formula	space group	system	method	result
trigonal CaCu6Sb4	P3	neutral Ca-on-Sb antisite defect (CaSb) (9-fold site), supercell size: 33 atoms	DFT (LDA)	mean density of states in a window of roughly ±0.4 eV centred on EF 0.362 states/eV per atom
Ti2Cr2GaS8	Imm2	Se substituting for S (next to 2 Cr, 1 Ga and 1 Ti), 1 in 16	MS0	mean density of states in a window of roughly ±0.4 eV centred on EF 0.086 states/eV per atom; spin polarization near the Fermi level 82.85 %; net spin magnetisation per cell 13.97 μB; largest local magnetic moment (spin contribution) 2.852 μB